Compound & Symmetry & Functional & Remark & Orientationally averaged effective hole mass (harmonic average) [mₑ] \\
\hline
NH$_4$At & No. 44 & PBEsol+D3 & - & 1.385 \\
CaCsAs & No. 129 & r2SCAN meta-GGA & doubtful & 1.283 \\